{"compound": "monoclinic Ta3Al3N8", "space_group": "Pm", "system": "(001) plane strained biaxially by +1.5%, remaining dimensions unchanged", "method": "MACE-MPA-0 (machine-learned potential)", "strain energy per atom [meV/atom]": 4.278, "mean in-plane stress σ_∥ (positive = tensile) [GPa]": 3.296}